Relaxed structures from a DFT study of the reaction Rh(EtCp)(cod)* → Rh(cyclo[C(CHCH3)CHCHCHCH])(cod)* + H* on Rh(211) precovered with 7.9 O per nm²

They can include metastable forms and reference structures, such as a clean host or a free molecule. Learned potentials proposed many of the starting structures, and made any amorphous part.

A slab (O14Rh120), relaxed in rev-vdW-DF2 with the first 60 atoms held:
134
Lattice="13.4753 0 0 -2.6951 13.2031 0 0 0 30" pbc="T T F"
Rh 6.738 0 6
Rh -0.27 1.32 6
Rh 6.199 2.641 6
Rh -0.808 3.961 6
Rh 5.66 5.281 6
Rh -1.347 6.601 6
Rh 5.121 7.922 6
Rh -1.887 9.242 6
Rh 4.582 10.562 6
Rh -2.426 11.883 6
Rh 2.156 0.44 6.778
Rh 8.624 1.76 6.778
Rh 1.617 3.081 6.778
Rh 8.085 4.401 6.778
Rh 1.078 5.721 6.778
Rh 7.546 7.042 6.778
Rh 0.539 8.362 6.778
Rh 7.007 9.682 6.778
Rh 0 11.002 6.778
Rh 6.468 12.323 6.778
Rh 11.05 0.88 7.556
Rh 4.043 2.2 7.556
Rh 10.511 3.521 7.556
Rh 3.504 4.841 7.556
Rh 9.972 6.161 7.556
Rh 2.965 7.482 7.556
Rh 9.433 8.802 7.556
Rh 2.426 10.122 7.556
Rh 8.894 11.443 7.556
Rh 1.887 12.763 7.556
Rh 0 0 8.334
Rh 6.468 1.32 8.334
Rh -0.539 2.641 8.334
Rh 5.929 3.961 8.334
Rh -1.078 5.281 8.334
Rh 5.39 6.601 8.334
Rh -1.617 7.922 8.334
Rh 4.851 9.242 8.334
Rh -2.156 10.562 8.334
Rh 4.312 11.883 8.334
Rh 8.894 0.44 9.112
Rh 1.887 1.76 9.112
Rh 8.355 3.081 9.112
Rh 1.347 4.401 9.112
Rh 7.816 5.721 9.112
Rh 0.808 7.042 9.112
Rh 7.277 8.362 9.112
Rh 0.27 9.682 9.112
Rh 6.738 11.002 9.112
Rh -0.269 12.323 9.112
Rh 4.312 0.88 9.89
Rh 10.78 2.2 9.89
Rh 3.773 3.521 9.89
Rh 10.241 4.841 9.89
Rh 3.234 6.161 9.89
Rh 9.702 7.482 9.89
Rh 2.695 8.802 9.89
Rh 9.163 10.122 9.89
Rh 2.156 11.443 9.89
Rh 8.624 12.763 9.89
Rh 6.186 2.664 10.643
Rh -0.803 3.932 10.631
Rh 5.651 5.309 10.634
Rh 12.125 6.576 10.622
Rh 4.561 10.585 10.644
Rh 11.046 11.857 10.641
Rh 6.722 0.042 10.658
Rh 13.197 1.287 10.678
Rh 5.095 7.953 10.66
Rh 11.574 9.204 10.664
Rh 2.127 0.404 11.447
Rh 1.623 3.059 11.383
Rh 8.086 4.42 11.379
Rh 1.08 5.682 11.432
Rh 7.519 7.064 11.414
Rh 0.506 8.331 11.424
Rh 6.955 9.698 11.43
Rh -0.006 10.984 11.381
Rh 6.461 12.342 11.376
Rh 8.585 1.777 11.491
Rh 2.962 7.459 12.146
Rh 9.41 8.81 12.15
Rh 11.038 0.898 12.169
Rh 4.016 2.197 12.188
Rh 10.526 3.529 12.165
Rh 3.517 4.841 12.169
Rh 9.954 6.169 12.186
Rh 2.402 10.117 12.186
Rh 8.873 11.445 12.186
Rh 1.884 12.751 12.155
Rh -1.036 5.189 12.917
Rh 5.909 4.097 12.976
Rh 5.358 6.705 13.02
Rh 11.321 10.429 12.985
Rh 4.277 11.996 12.967
Rh 6.433 1.464 13.076
Rh 12.906 2.572 13.062
Rh -1.577 7.778 13.072
Rh 4.799 9.333 13.099
Rh 10.798 13.067 13.067
Rh 7.807 5.88 13.747
Rh 0.802 6.93 13.736
Rh 7.207 8.459 13.749
Rh 0.313 9.557 13.746
Rh 6.716 11.095 13.735
Rh 1.902 1.642 13.766
Rh 1.34 4.285 13.83
Rh -0.246 12.229 13.821
Rh 8.827 0.596 13.878
Rh 8.351 3.243 13.853
Rh 10.785 2.352 14.536
Rh 3.295 6.064 14.506
Rh 4.328 0.685 14.585
Rh 3.996 3.325 14.615
Rh 10.443 5.101 14.603
Rh 9.629 7.671 14.599
Rh 2.665 8.605 14.604
Rh 9.194 10.369 14.623
O -1.064 10.566 14.64
Rh 2.341 11.231 14.626
O 5.339 12.159 14.632
Rh 8.564 12.948 14.595
O 0.524 2.673 14.704
O 6.94 4.411 14.653
O 11.352 6.841 14.838
O 10.224 12.058 14.845
O 5.553 2.117 14.865
O 3.905 10.016 14.872
O 9.572 3.627 15.446
O 2.655 4.426 15.395
O 1.804 7.11 15.442
O 8.27 8.813 15.381
O 9.98 0.804 15.526
O 0.974 12.319 15.462
